Computed values

| Compound | Space group | Case | Method | Remark | Result |
|---|---|---|---|---|---|
| hydroxylated monoclinic HfO2(-111), with 2.3 terminal OH and 2.3 bridging OH per nm² | - | C atom (in C10H14IrO4; bonded to H and 2 C; one of 2 alike) of the adsorbed product of the step O-H* + Ir(acac)3 → O-Ir(acac)2* + Hacac, coverage 0.76 per nm² | HSE06 ΔSCF on r2SCAN+rVV10 geometries | its lab check passed, but had no case like this; the product may have lower forms | binding energy Eb of the carbon 1s level with respect to the vacuum level of the surface without adsorbates (calibrated to one measured line) 289.44 eV |
| amorphous indium gallium zinc oxide with an atomic ratio of In:Ga:Zn = 1:3:2 | - | O atom (bonded to 2 In and 1 Ga; 3.21 Å from the defect) at interstitial H (charge +1; as a hydroxyl; nearest metals Ga at 2.5 Å, Ga at 2.5 Å, Ga at 3.3 Å, Zn at 3.4 Å and Ga at 3.5 Å) | r2SCAN | such values missed their lab check; a learned potential made the glass | ¹⁷O quadrupole coupling constant (C_Q) 5.67 MHz; electric field gradient asymmetry parameter 0.19 |
| otherwise clean GaN(10-10) | - | reaction N2H4(g) + C2H5* → N2H3* + C2H6(g) (exchange with a surface group; the molecule's H atom bonds to the surface group's C atom, and the rest of the molecule stays on the surface) at a surface Ga atom, a neighbouring N bears H, 1.32 nm² cell | rev-vdW-DF2//r2SCAN+rVV10 | not checked against measurements | ΔE_ads before reaction (negative if bound) -1.99 eV; overall reaction energy, from separated reactants to separated products -0.56 eV; reaction energy from separated reactants to adsorbed products, before desorption -0.88 eV; desorption energy of the gas-phase product 0.31 eV |
| N2 adsorbed on Rh(111) already carrying 3.0 PF3 adsorbates per square nanometre | - | 1.01 nm² cell | optB88-vdW//rev-vdW-DF2 | the same calculation in rev-vdW-DF2 missed its lab check on clean surfaces | adsorption energy (negative values indicate binding) -0.68 eV; change in adsorption energy relative to the clean surface (positive = weaker binding) -0.05 eV |
| Hf1 O4 Zr1 | Pc | N_O-Y_Zr complex, polar orthorhombic phase, Hf and Zr in alternate (001) planes, charge 0, on the O site with 2 Hf at 2.04 to 2.13 Å and 1 Zr at 2.17 Å | r2SCAN | - | mean Bader charge on 2 O atoms at 2.3 Å from the defect centre -1.33 e; O Bader charge (one atom, 2.4 Å from the defect center) -0.94 e; O Bader charge (one atom, 2.5 Å from the defect center) -1.33 e; O Bader charge (one atom, 2.6 Å from the defect center) -1.35 e; Hf Bader charge (one atom, 2.6 Å from the defect center) 2.58 e; O Bader charge (one atom, 2.7 Å from the defect center) -1.34 e |
| InGaZnO4 (amorphous, low density, 4.75 g/cm³) | - | Zn atom (with a share of the trapped electrons; neighbours O at 1.97, 2.06 and 2.10 Å; nearest metal Ga at 2.45 Å; 2.72 Å from the defect) at interstitial H (charge -1; as a hydroxyl; nearest metals Zn at 2.6 Å, Zn at 2.7 Å, In at 3.0 Å, Ga at 3.5 Å and In at 3.8 Å) | LAK on r2SCAN geometries | such values missed their lab check; a learned potential made the glass; the structure isn't a minimum in HSE06; metals trap two of the electrons, and in HSE06 such forms are almost never as stable as charge +1; includes a lasting rearrangement of the glass | ⁶⁷Zn NMR quadrupolar coupling parameter C_Q 24.6 MHz; electric field gradient asymmetry parameter 0.72 |
| α-Al2O3 | R-3c | N on O's site next to Zr on Al's site, charge +1, spin 1/2, about C1 symmetry, nucleus: O with 4 Al at 1.85 to 2.02 Å, 2.62 Å from the atom with the most spin | HSE06 | - | ¹⁷O HFC principal value Aii (lowest in magnitude) -7.60 MHz; principal component of A(¹⁷O) with the second-largest magnitude -7.62 MHz; oxygen-17 hyperfine interaction tensor eigenvalue farthest from zero -30.9 MHz; core spin-polarisation contribution to A_iso(¹⁷O) 6.05 MHz |
| ZrO2(001) (monoclinic, clean surface) | - | ordered monolayer of the sulfonic acid C12H26O3S (R-SO3H → RSO3* + H*, R = dodecyl, H* on a surface anion), 2.48 molecules per nm², 2 per cell | r2SCAN+rVV10 on rev-vdW-DF2 geometries | not checked against measurements; the surface may rebuild to a lower form; includes a rearrangement of the surface | energy change per molecule on reaction of the gas with the uncoated surface (negative if energy is released) -3.96 eV |
| cubic Y2O3 | Ia-3 | Al_Y-Si_Y complex, charge 0, spin 1/2, on the Y site with 6 O at a mean 2.28 Å and the Y site with 6 O at a mean 2.28 Å, about C1 symmetry, nucleus: Y with 6 O at 2.22 to 2.79 Å, 3.91 Å from the atom with the most spin | PBEsol on HSE06 geometries | this charge is never the stable one | Voronoi spin population of the atom 0.187 electrons |
| the reaction Cu(CH3)* + H* → Cu* + CH4* on Al/Cu-terminated η2-CuAl(001) (axes b < c < a) | - | - | rev-vdW-DF2 | this method missed its lab check; a lower minimum lies just before the saddle | activation barrier with respect to the separately adsorbed reactants 1.10 eV |
| V_Mo near the a-SiO2/1L-MoS2 interface | - | 3.1 Å into the monolayer MoS2 from interface 1, at a site bonded to 6 S, Fermi level at the VBM of monolayer MoS2, against bcc Mo | HISS | one site in one model; includes a wider rearrangement of the stack; the carrier is trapped on other atoms nearby; not converged with the cell's size; a hybrid's energy for a metal is a doubtful reference; not checked against measurements | formation energy, charge state -3 12.87 eV |
| beta-Si3N4 | P63/m | C on Si's site next to a vacancy of N, on the N site with 3 Si neighbours at a mean 1.73 Å, net spin 0 μB at charge +1 and 1 μB at charge 0 | r2SCAN | this method missed its lab check | transition level ε(+1/0) measured from the VBM 2.45 eV; donor ionization energy (+1/0) 2.54 eV |
| non-crystalline In-Ga oxide of metal composition In:Ga = 2:1 | - | In atom (bonded to 6 O; 3.94 Å from the defect) at an O vacancy holding one H (charge -1; as H on metal; the missing O was bonded to 4 In; nearest metals In at 2.0 Å, In at 2.2 Å, In at 2.4 Å, In at 2.6 Å and Ga at 3.4 Å) | r2SCAN | such values missed their lab check, which had only other elements; a learned potential made the glass; it may ionize in a larger cell; metals trap two of the electrons, and in HSE06 such forms are almost never as stable as charge +1; includes a lasting rearrangement of the glass | C_Q (e²qQ/h) of ¹¹⁵In -207 MHz; electric field gradient asymmetry parameter 0.74 |
| the transition state of the gas-phase ligand exchange Ru(CH2CHCH2)2(cod) + Si2H6 → RuH(CH2CHCH2)(cod) + CH2CHCH2SiH2SiH3 | - | singlet path; cod: 1,5-cyclooctadiene | ωB97X-D3(BJ) | - | imaginary frequency magnitude 236 cm⁻¹; bond length d_Ru–Si of the additional bond between the two reacting species 2.57 Å; Ru–Si Mayer BO (additional inter-reactant bond) 0.42; Hirshfeld charge of the first reactant fragment 0.18 e |
| Dy2O3 | Ia-3 | interstitial Ru, in the growth that favours it most, with chemical potentials relative to the elements of 0 eV for Ru | r2SCAN with HSE06 band edges | a lower state may be missing; the guest's 4f shell is frozen; not checked against measurements | formation energy at the VBM for charge state +2 -2.45 eV; formation energy at the VBM for charge state +1 1.16 eV; formation energy at the VBM for charge state 0 5.29 eV; formation energy at the VBM for charge state -1 10.13 eV; formation energy at the VBM for charge state -2 14.75 eV; defect formation energy with EF halfway between the VBM and CBM 3.01 eV |
| H-covered AlN(0001)-2×2 with N adatoms | - | reaction B(C2H5)3(g) + H* → B(C2H5)2* + C2H6(g) (exchange with a surface group; the molecule's C atom bonds to the surface group's H atom, and the rest of the molecule stays on the surface) at a surface N adatom, 1.00 nm² cell | r2SCAN+rVV10 | not checked against measurements; a higher saddle may lie on the way | E_act, referenced to an intermediate 1.28 eV; saddle-point energy relative to the reactant asymptote -0.76 eV; reverse activation barrier from an intermediate 1.27 eV |